Calculated properties

1. ordered Hf₀.₅Ti₀.₅VO₄ in P1: MACE-MPA-0 (machine-learned potential) transverse speed of sound in a polycrystal 3.565 km/s, elastic Debye temperature 533.7 K
2. HfGeSi4N8 in Pm: GFN1-xTB (tight binding) transverse speed of sound in a polycrystal 2.643 km/s, elastic Debye temperature 386.0 K
3. ordered ZnSe₀.₂₅Te₀.₁₂₅S₀.₆₂₅ in Pm: Stillinger-Weber (force field) transverse speed of sound in a polycrystal 2.710 km/s, elastic Debye temperature 323.4 K
4. Rb4B4Se5S7 in P1: PET-MAD-S 1.6+D3(BJ) (machine-learned potential) transverse speed of sound in a polycrystal 1.710 km/s, elastic Debye temperature 197.4 K
5. ordered ZnTe₀.₅Se₀.₂₅S₀.₂₅ in P4̄2m: Stillinger-Weber (force field) transverse speed of sound in a polycrystal 2.506 km/s, elastic Debye temperature 286.2 K
6. Si3Ge2Sn in Imm2: GGA-PBEsol transverse speed of sound in a polycrystal 3.403 km/s, elastic Debye temperature 394.3 K
7. Ca₈Bi₃SbO₂ in Amm2: SevenNet-0 (machine-learned potential) transverse speed of sound in a polycrystal 2.074 km/s, elastic Debye temperature 229.9 K
8. Y₂FeCo₃B₄ in C222: MACE-MPA-0 (machine-learned potential) transverse speed of sound in a polycrystal 4.068 km/s, elastic Debye temperature 585.2 K
9. ordered Ba₀.₂₅Sr₀.₇₅FCl in I4mm: SevenNet-l3i5+D3(BJ) (machine-learned potential) transverse speed of sound in a polycrystal 2.321 km/s, elastic Debye temperature 281.0 K
10. ordered K₀.₅Na₀.₅Au₂ in P6₃mc: PET-MAD-S 1.6 (machine-learned potential) transverse speed of sound in a polycrystal 1.512 km/s, elastic Debye temperature 181.3 K
11. ordered Cs₂Te₀.₅Se₂.₅ in Cm: MACE-MPA-0 (machine-learned potential) transverse speed of sound in a polycrystal 1.154 km/s, elastic Debye temperature 110.5 K
12. In3Al3AsP2Bi3 in Cm: r2SCAN+rVV10 transverse speed of sound in a polycrystal 2.171 km/s, elastic Debye temperature 235.0 K
13. Al4PSbAs2 in I-4: GFN1-xTB (tight binding) transverse speed of sound in a polycrystal 2.690 km/s, elastic Debye temperature 318.7 K
14. ordered MoTa₀.₅Nb₀.₅O₄ in Cmm2: CHGNet 0.3.0 (machine-learned potential) (remark: doubtful: it relaxed to a cell whose proportions differ from the given one's by over 8%) transverse speed of sound in a polycrystal 2.630 km/s, elastic Debye temperature 380.8 K
15. FeMo2Ni2 in C2/m: EAM (force field) (remark: not the ground state) transverse speed of sound in a polycrystal 2.681 km/s, elastic Debye temperature 376.7 K
16. FeTeS in Pmn21: GGA-PBEsol transverse speed of sound in a polycrystal 3.669 km/s, elastic Debye temperature 473.1 K
17. La4Hf3TiO14 in R-3m: MACE-MPA-0 (machine-learned potential) transverse speed of sound in a polycrystal 3.438 km/s, elastic Debye temperature 473.6 K
18. Ag₉Ga₂Sn in P3̄m1: PET-MAD-S 1.6 (machine-learned potential) transverse speed of sound in a polycrystal 1.329 km/s, elastic Debye temperature 171.6 K
19. Nb₃V in Fm3̄m: PET-OMAD-S (machine-learned potential) transverse speed of sound in a polycrystal 1.457 km/s, elastic Debye temperature 194.2 K; vs expt.: Nb0.75V0.25 (alloy, Im-3m): Debye temperature 278 K (calorimetric)
20. ordered TaNSe₀.₇₅S₀.₂₅ in I4mm: PET-OMat-S (machine-learned potential) transverse speed of sound in a polycrystal 2.646 km/s, elastic Debye temperature 367.2 K
21. Al2In2AsSb3 in Amm2: r²SCAN transverse speed of sound in a polycrystal 2.402 km/s, elastic Debye temperature 254.9 K
22. ordered MgGeCSe₀.₅S₀.₅ in Fmm2: PET-MAD-S 1.6 (machine-learned potential) transverse speed of sound in a polycrystal 3.407 km/s, elastic Debye temperature 435.6 K
23. GeC7 in P-43m: r²SCAN transverse speed of sound in a polycrystal 8.509 km/s, elastic Debye temperature 1442 K
24. SiC3 in Imm2: PET-OMat-S (machine-learned potential) transverse speed of sound in a polycrystal 8.166 km/s, elastic Debye temperature 1329 K
25. Ir3Pd in Pm-3m: PET-OMat-S (machine-learned potential) transverse speed of sound in a polycrystal 2.552 km/s, elastic Debye temperature 347.0 K
26. TiNbP2 in Imm2: GGA-PBE transverse speed of sound in a polycrystal 4.055 km/s, elastic Debye temperature 535.5 K
27. luzonite Al₀.₂₅Ga₀.₇₅As: GFN1-xTB (tight binding) transverse speed of sound in a polycrystal 2.294 km/s, elastic Debye temperature 267.1 K
28. ordered LiAl₀.₂₅Ga₀.₇₅C in P4̄3m: PET-OMAD-S (machine-learned potential) transverse speed of sound in a polycrystal 5.270 km/s, elastic Debye temperature 800.4 K
29. InGaAl5PAs6 in Cm: GFN1-xTB (tight binding) transverse speed of sound in a polycrystal 2.502 km/s, elastic Debye temperature 295.7 K
30. ordered Zr₀.₇₅Ti₀.₂₅Re₂ in P3m1: PET-OMat-S (machine-learned potential) transverse speed of sound in a polycrystal 2.073 km/s, elastic Debye temperature 269.5 K
31. ordered ScTa₀.₅Nb₀.₅O₄ in P2: GGA-PBE transverse speed of sound in a polycrystal 3.462 km/s, elastic Debye temperature 505.2 K
32. ordered Al₀.₇₅In₀.₂₅N in P4̄3m: optB88-vdW transverse speed of sound in a polycrystal 4.689 km/s, elastic Debye temperature 678.7 K